Computed values

| crystal | system | functional | remark | result |
|---|---|---|---|---|
| gaseous HfEt(NMe2)3 | name: tris(dimethylamido)(ethyl)hafnium | ωB97M-V//ωB97X-D3(BJ) | - | N 2p share of the orbital emptied by vertical ionization 66 %; H 1s share of the orbital emptied by vertical ionization 18 %; C 2p share of the orbital emptied by vertical ionization 8 %; Hf 5d share of the orbital emptied by vertical ionization 6 %; root-mean-square radius of the orbital emptied by vertical ionization 1.8 Å |
| gaseous InH2(hmds) | name: (bis(trimethylsilyl)amido)dihydridoindium | ωB97M-V//ωB97X-D3(BJ) | - | N 2p share of the orbital emptied by vertical ionization 66 %; C 2p share of the orbital emptied by vertical ionization 20 %; H 1s share of the orbital emptied by vertical ionization 7 %; root-mean-square radius of the orbital emptied by vertical ionization 2.0 Å |
| gaseous PCl2(NHtBu) | name: (tert-butylamino)dichlorophosphine | ωB97M-V//ωB97X-D3(BJ) | - | N 2p share of the orbital emptied by vertical ionization 40 %; Cl 3p share of the orbital emptied by vertical ionization 24 %; P 3p share of the orbital emptied by vertical ionization 13 %; P 3s share of the orbital emptied by vertical ionization 9 %; C 2p share of the orbital emptied by vertical ionization 7 %; root-mean-square radius of the orbital emptied by vertical ionization 2.0 Å |
| gaseous Ni(NH2)2 | name: diamidonickel | ωB97M-V//ωB97X-D3(BJ) | spin-contaminated | N 2p share of the orbital emptied by vertical ionization 84 %; Ni 3d share of the orbital emptied by vertical ionization 15 %; root-mean-square radius of the orbital emptied by vertical ionization 1.3 Å |
| gaseous Ga(NEtMe)3 | name: tris(ethylmethylamido)gallium | ωB97M-V//ωB97X-D3(BJ) | - | N 2p share of the orbital emptied by vertical ionization 76 %; H 1s share of the orbital emptied by vertical ionization 14 %; C 2p share of the orbital emptied by vertical ionization 6 %; root-mean-square radius of the orbital emptied by vertical ionization 2.1 Å |
| gaseous Ni(iPr-amd) | name: (N,N'-diisopropylacetamidinato)nickel | ωB97M-V//ωB97X-D3(BJ) | - | N 2p share of the orbital emptied by vertical ionization 51 %; Ni 3d share of the orbital emptied by vertical ionization 41 %; root-mean-square radius of the orbital emptied by vertical ionization 1.7 Å |
| gaseous TaCl4(NEtMe) | name: tetrachloro(ethylmethylamido)tantalum | ωB97M-V//ωB97X-D3(BJ) | - | N 2p share of the orbital emptied by vertical ionization 53 %; Cl 3p share of the orbital emptied by vertical ionization 20 %; H 1s share of the orbital emptied by vertical ionization 10 %; C 2p share of the orbital emptied by vertical ionization 8 %; Ta 5d share of the orbital emptied by vertical ionization 8 %; root-mean-square radius of the orbital emptied by vertical ionization 2.0 Å |
| gaseous HfCp2(NH2)2 | name: diamidobis(cyclopentadienyl)hafnium | ωB97M-V//ωB97X-D3(BJ) | - | N 2p share of the orbital emptied by vertical ionization 80 %; C 2p share of the orbital emptied by vertical ionization 18 %; root-mean-square radius of the orbital emptied by vertical ionization 2.3 Å |
| gaseous GeH3(NMe2) | name: (dimethylamino)germane | ωB97M-V//ωB97X-D3(BJ) | - | N 2p share of the orbital emptied by vertical ionization 70 %; H 1s share of the orbital emptied by vertical ionization 23 %; root-mean-square radius of the orbital emptied by vertical ionization 1.6 Å |
| gaseous AlCl2(NC4H8) | name: dichloro(pyrrolidino)aluminium | ωB97M-V//ωB97X-D3(BJ) | - | N 2p share of the orbital emptied by vertical ionization 70 %; H 1s share of the orbital emptied by vertical ionization 12 %; C 2p share of the orbital emptied by vertical ionization 8 %; Al 3p share of the orbital emptied by vertical ionization 4 %; root-mean-square radius of the orbital emptied by vertical ionization 1.6 Å |
| gaseous In(NCO)3 | name: tris(isocyanato)indium | ωB97M-V//ωB97X-D3(BJ) | - | N 2p share of the orbital emptied by vertical ionization 60 %; O 2p share of the orbital emptied by vertical ionization 35 %; root-mean-square radius of the orbital emptied by vertical ionization 2.3 Å |
| gaseous N2F4 | name: tetrafluorohydrazine | ωB97M-V//ωB97X-D3(BJ) | - | N 2p share of the orbital emptied by vertical ionization 50 %; F 2p share of the orbital emptied by vertical ionization 40 %; N 2s share of the orbital emptied by vertical ionization 7 %; root-mean-square radius of the orbital emptied by vertical ionization 1.5 Å |
| gaseous EtNH2 | name: ethylamine | ωB97M-V//ωB97X-D3(BJ) | - | N 2p share of the orbital emptied by vertical ionization 75 %; C 2p share of the orbital emptied by vertical ionization 12 %; N 2s share of the orbital emptied by vertical ionization 5 %; H 1s share of the orbital emptied by vertical ionization 5 %; root-mean-square radius of the orbital emptied by vertical ionization 1.4 Å |
| gaseous Me-amd | name: the neutral radical of the N,N'-dimethylacetamidinato ligand | ωB97M-V//ωB97X-D3(BJ) | - | N 2p share of the orbital emptied by vertical ionization 84 %; H 1s share of the orbital emptied by vertical ionization 11 %; root-mean-square radius of the orbital emptied by vertical ionization 1.8 Å |
| gaseous GaH2(NHMe) | name: dihydrido(methylamido)gallium | ωB97M-V//ωB97X-D3(BJ) | - | N 2p share of the orbital emptied by vertical ionization 77 %; H 1s share of the orbital emptied by vertical ionization 11 %; Ga 4p share of the orbital emptied by vertical ionization 8 %; root-mean-square radius of the orbital emptied by vertical ionization 1.4 Å |
| gaseous PCl2(NEt2) | name: dichloro(diethylamino)phosphine | ωB97M-V//ωB97X-D3(BJ) | - | N 2p share of the orbital emptied by vertical ionization 62 %; Cl 3p share of the orbital emptied by vertical ionization 13 %; C 2p share of the orbital emptied by vertical ionization 12 %; H 1s share of the orbital emptied by vertical ionization 7 %; root-mean-square radius of the orbital emptied by vertical ionization 1.8 Å |